{"formula": "Sc3Si5", "sg": "Fdd2", "xc": "r2SCAN meta-GGA", "critical temperature for superconductivity with Coulomb parameter μ* = 0.10 [K]": 0.56, "critical temperature for superconductivity with Coulomb parameter μ* = 0.16 [K]": 0.00}
{"formula": "Al2Au2Th", "sg": "P4/nmm", "xc": "PBEsol + spin-orbit coupling", "critical temperature for superconductivity with Coulomb parameter μ* = 0.10 [K]": 0.30, "critical temperature for superconductivity with Coulomb parameter μ* = 0.16 [K]": 0.00}
{"formula": "AuLaSb2", "sg": "P4/nmm", "xc": "PBEsol + spin-orbit coupling", "critical temperature for superconductivity with Coulomb parameter μ* = 0.10 [K]": 1.0, "critical temperature for superconductivity with Coulomb parameter μ* = 0.16 [K]": 0.27}
{"formula": "Nb3Te4", "sg": "P63/m", "xc": "r2SCAN meta-GGA", "critical temperature for superconductivity with Coulomb parameter μ* = 0.10 [K]": 5.2, "critical temperature for superconductivity with Coulomb parameter μ* = 0.16 [K]": 2.9}
{"formula": "CoLuC2", "sg": "Amm2", "xc": "r2SCAN meta-GGA", "critical temperature for superconductivity with Coulomb parameter μ* = 0.10 [K]": 0.27, "critical temperature for superconductivity with Coulomb parameter μ* = 0.16 [K]": 0.00}
{"formula": "GaCu2Sr", "sg": "R-3m", "xc": "r2SCAN meta-GGA", "critical temperature for superconductivity with Coulomb parameter μ* = 0.10 [K]": 0.81, "critical temperature for superconductivity with Coulomb parameter μ* = 0.16 [K]": 0.18}
{"formula": "Ru2SrGe2", "sg": "I4/mmm", "xc": "r2SCAN meta-GGA", "critical temperature for superconductivity with Coulomb parameter μ* = 0.10 [K]": 0.00, "critical temperature for superconductivity with Coulomb parameter μ* = 0.16 [K]": 0.00}
{"formula": "AlZn3Ca3", "sg": "Cmcm", "xc": "r2SCAN meta-GGA", "critical temperature for superconductivity with Coulomb parameter μ* = 0.10 [K]": 0.24, "critical temperature for superconductivity with Coulomb parameter μ* = 0.16 [K]": 0.00}
{"formula": "Ti3C2O", "sg": "C2/m", "xc": "r2SCAN meta-GGA", "critical temperature for superconductivity with Coulomb parameter μ* = 0.10 [K]": 1.4, "critical temperature for superconductivity with Coulomb parameter μ* = 0.16 [K]": 0.15}
{"formula": "C15 HfW2", "sg": "Fd-3m", "xc": "r2SCAN meta-GGA", "critical temperature for superconductivity with Coulomb parameter μ* = 0.10 [K]": 0.00, "critical temperature for superconductivity with Coulomb parameter μ* = 0.16 [K]": 0.00}
{"formula": "Cd3Y", "sg": "Cmcm", "xc": "r2SCAN meta-GGA", "critical temperature for superconductivity with Coulomb parameter μ* = 0.10 [K]": 0.16, "critical temperature for superconductivity with Coulomb parameter μ* = 0.16 [K]": 0.00}
{"formula": "Ni3Sn-type LaAl3", "sg": "P63/mmc", "xc": "r2SCAN meta-GGA", "critical temperature for superconductivity with Coulomb parameter μ* = 0.10 [K]": 0.00, "critical temperature for superconductivity with Coulomb parameter μ* = 0.16 [K]": 0.00}